triclinic C14H8N2O6U in P-1 by r2SCAN+rVV10 → hole mass (at 6° from [110]) 6.2 m_e, hole mass (along [1−10]) 16 m_e
LiFeSi2O6 clinopyroxene in P2_1/c by r2SCAN+U → hole mass (along b) 3.4 m_e, hole mass (at 5° from c) 4.5 m_e, hole mass (at 5° from the normal to the bc plane) 17 m_e
RbCoFeCl6 in C2 by r2SCAN+U+rVV10 → hole mass (along b) 3.9 m_e, hole mass (along a) 4.7 m_e
β′-LiZr2(PO4)3 by r2SCAN → hole mass (at 4° from a) 6.6 m_e, hole mass (at 4° from the normal to the ab plane) 9.5 m_e, hole mass (along b) 15 m_e